Simulation summary

Calculations on Tl2InH3F6 (space group C2/m) with N12 (remark: doubtful: it includes the strain energy of another functional's geometry) yield a formation energy referenced to the R-3m phases of TlHF2 and InHF2 of -0.106 meV/atom.